Calculations on ordered Hf0.5Zr0.5Ta2MoC3 (#6) with HSE12s (remark: doubtful: it includes the strain energy of another functional's geometry) yield a mixing enthalpy with respect to R3m HfTa2MoC3 and R3m ZrTa2MoC3 of 0.206 meV per atom.